* wurtzite-structure GaN with 50% of its cation sites occupied by Sc, (0001) film, +3% epitaxial strain, one Ga24Sc24N48 SQS supercell: r²SCAN (remark: the same calculation in r2SCAN+rVV10 missed its lab check) high-frequency dielectric constant perpendicular to the c axis 6.06, high-frequency relative permittivity ε∞ along c 6.35
* magnesium- and vanadium-codoped wurtzite AlN, with 16.7% and 8.33% of cation sites occupied, respectively, zero pressure, one Al36Mg8V4N48 SQS: LDA (remark: the same calculation in r2SCAN+rVV10 missed its lab check) high-frequency dielectric constant perpendicular to the c axis 5.30, high-frequency relative permittivity ε∞ along c 5.64
* wurtzite AlN with Mg on 6.25% of the cation sites and W on 2.08% of the cation sites, stress-free, one quasi-random Al44Mg3WN48 cell: HSE (remark: the same calculation in r2SCAN+rVV10 missed its lab check) high-frequency dielectric constant perpendicular to the c axis 4.25, high-frequency relative permittivity ε∞ along c 4.48
* boron- and lanthanum-codoped wurtzite AlN, with 12.5% and 12.5% of cation sites occupied, respectively, zero pressure, one Al36B6La6N48 SQS: r²SCAN (remark: the same calculation in r2SCAN+rVV10 missed its lab check) high-frequency dielectric constant perpendicular to the c axis 5.00, high-frequency relative permittivity ε∞ along c 5.10
* vacancy-compensated Mg-doped wurtzite Al0.75Sc0.25N (Mg on 18.8% of cation sites, vacancies on 6.25% of N sites), zero pressure, one Al27Sc12Mg9N45 SQS: HSE (remark: the same calculation in r2SCAN+rVV10 missed its lab check) high-frequency dielectric constant perpendicular to the c axis 4.68, high-frequency relative permittivity ε∞ along c 5.03
* magnesium- and zirconium-codoped wurtzite AlN, with 8.33% and 8.33% of cation sites occupied, respectively, (0001) film, -3% epitaxial strain, one Al40Mg4Zr4N48 SQS supercell: r2SCAN+rVV10 (remark: this method missed its lab check) high-frequency dielectric constant perpendicular to the c axis 4.55, high-frequency relative permittivity ε∞ along c 4.82
* wurtzite-structure AlN with 8.33% of its cation sites occupied by Lu, (0001) film, 0% epitaxial strain, one Al44Lu4N48 SQS supercell: GGA-PBEsol (remark: the same calculation in r2SCAN+rVV10 missed its lab check) high-frequency dielectric constant perpendicular to the c axis 4.80, high-frequency relative permittivity ε∞ along c 5.03
* calcium- and zirconium-codoped wurtzite AlN, with 16.7% and 16.7% of cation sites occupied, respectively, zero pressure, one Al32Ca8Zr8N48 SQS: r²SCAN (remark: the same calculation in r2SCAN+rVV10 missed its lab check) high-frequency dielectric constant perpendicular to the c axis 5.08, high-frequency relative permittivity ε∞ along c 5.23